Simulation summary

Calculations on BBr₃ + BCl₃ → BBr₂Cl + BBrCl₂ (gas-phase ligand exchange) with ωB97X-D3(BJ) yield a S(TS) − ΣS(isolated starting reactants) at 298 K and 1 bar for step 1 of 2 on the singlet path of -157.7 J/(mol K) and a ΔZPE‡ relative to separated reactants (singlet path, step 1 of 2) of -1.1 kJ mol⁻¹.

Calculations on a gain peak (mostly the antisymmetric C-H stretch of CH3 bonded to Si) in the infrared difference spectrum (after less before, reacting groups only, field normal to the surface, 20 cm-1 line width) of the step SiMe3(NMe2) → SiMe3* + NMe2* on Cu(111) (clean) (cell covering 0.9 square nanometres) with r²SCAN+rVV10 (remark: not checked against measurements; the product may have lower forms) yield an infrared intensity per cell of a single line as high as the gain peak of 18 km/mol.